Task: estimate the r²SCAN+rVV10//rev-vdW-DF2 result for the decomposition of surface-bound Si₂H₆ to surface-bound SiH₃SiH₂ and H on Ir(111) with 7.8 coadsorbed Si atoms per nm² (surface cell area 1.03 nm²) (remark: the same calculation in rev-vdW-DF2 missed its lab check on clean surfaces' barriers).
Answer: barrier height from the adsorbed reactant to the transition state 0.19 eV, reverse barrier height, E_b,rev, from products at infinite separation on the surface 1.60 eV and E_TS − E(gas-phase reactant) -0.17 eV

Q: What does transition-state theory on optB88-vdW//r²SCAN+rVV10 give for the reaction CoCp2 → Co(C5H5)* + C5H5* (CoCp2 = bis(cyclopentadienyl)cobalt) on clean (0001) surface of ruthenium (1.01 nm² supercell, gas pressure 10 Pa) (remark: r2SCAN+rVV10 missed its lab check on sticking probabilities; a higher saddle may lie on the way; an unconfirmed saddle; crowded by its periodic images; its electronic state is in doubt; with estimated vibrations)?
A: The lg(r_net / s⁻¹) per site, competing pathways excluded, T = 150 °C is 4.2, the lg(r_net / s⁻¹) per site, competing pathways excluded, T = 250 °C is 4.2, the lg(r_net / s⁻¹) per site, competing pathways excluded, T = 350 °C is 4.2 and the lg(r_net / s⁻¹) per site, competing pathways excluded, T = 450 °C is 4.1.

Task: estimate the DFT (r2SCAN) result for a Ga atom (bonded to 6 O; 3.63 Å from the defect) at interstitial H (charge +1; as a hydroxyl; nearest metals Ga at 2.3 Å, Ga at 2.3 Å, Ga at 2.5 Å, Ga at 2.9 Å and In at 3.2 Å) in amorphous indium gallium oxide with an atomic In:Ga ratio of 1:1 (remark: such values missed their lab check; a learned potential made the glass).
Answer: quadrupole interaction constant C_Q of the ⁷¹Ga nucleus 12.6 MHz and quadrupole asymmetry parameter η 0.84

Q: What does DFT (LDA) give for Zn-substituted m-phase ZrO₂ (P21/c) with a Zn cation fraction of 3.12% and a compensating O-vacancy fraction of 1.56% (0 GPa, Zr₃₁ZnO₆₃ quasirandom supercell, single configuration)?
A: The mean static dielectric constant at fixed strain is 19.3, the smallest principal component of the clamped static dielectric tensor is 16.0, the intermediate principal low-frequency dielectric constant at constant strain, ionic plus electronic is 20.2 and the largest principal static ε_r at constant strain is 21.8.

Q: What does rev-vdW-DF2 give for Ni(CO)_ads on nickel (111) (remark: this method missed its lab check)?
A: The formation energy referenced to solid Ni and gas-phase CH₄, H₂O and H₂ is 1.95 eV.

Task: estimate the harmonic transition-state theory on r²SCAN+rVV10//rev-vdW-DF2 result for the reaction MoOI* → MoI* + O* on Mo(110) (remark: the same calculation in rev-vdW-DF2 missed its lab check on barriers).
Answer: log10 of the forward rate constant in s⁻¹ at 200 °C 8.3, log10 of the forward rate constant in s⁻¹ at 300 °C 9.0, log10 of the forward rate constant in s⁻¹ at 400 °C 9.6 and base-10 logarithm of the per-site reverse rate constant in s⁻¹ at 300 °C and unit coverages 8.0

Task: estimate the RPBE result for a vacancy on the Al sublattice (VAl) in PdAl in P2₁3 (remark: the same calculation in r2SCAN missed its lab check on diffusion in compounds).
Answer: effective E_f of the defect in stoichiometric material at 300 °C 1.58 eV

Q: What does DFT (r2SCAN) give for an O atom (neighbours Ga at 1.81 Å (which has 3 O), Ga at 1.89 Å (4 O), In at 2.20 Å (5 O); 3.29 Å from the defect) at an O vacancy (charge +1; the missing O was bonded to 2 In and 1 Ga; nearest metals In at 1.8 Å, Ga at 2.0 Å, Zn at 3.0 Å, In at 3.1 Å and Ga at 3.4 Å) in amorphous InGaZnO4 of low density (4.75 g/cm³) (remark: a learned potential made the glass; this form is never the stable one in HSE06)?
A: The integrated s spin density within the atom's PAW sphere is 0.003 electrons and the p-projected spin density integrated over the atomic PAW sphere is 0.061 electrons.

Task: estimate the RPBE at r²SCAN's lattice result for the F-H pair (Fᵢ–Hᵢ) in c-In₂O₃ (charge 0, C1 symmetry, local vibrational mode: the highest of 6, mainly a stretch of O-H).
Answer: harmonic frequency 3368 cm-1

Task: estimate the r²SCAN-D4//ωB97X-D3(BJ) result for gaseous SnMe3(OSiH3) (name: trimethyl(siloxo)tin) (remark: not checked against measurements; the ion is at best metastable).
Answer: vertical detachment energy of the anion 1.73 eV

Task: estimate the DFT-PBEsol result for Cu-for-Al substitution at the CSL interface of RuAl(110) and TiN(111) (Ti-terminated) (one solute atom per 1.64 nm², with TiN strained 1.7% and -1.2% to fit a 13:21 surface-cell match at 11.3° rotation) (remark: the same calculation in r2SCAN missed its lab check; an idealized interface, with no sites tried inside the TiN; the conductor would break within itself first).
Answer: solute-induced change in the work of separation per solute atom in the Rice-Wang model, solute on the TiN side after fracture (negative = embrittling) 1.86 eV

Q: What does ωB97M-V//ωB97X-D3(BJ) give for the gas-phase dissociation Si(OH)(OMe)3⁺ → Si(OMe)3⁺ + OH (remark: not checked against measurements)?
A: The dissociation energy D_0 is 2.20 eV.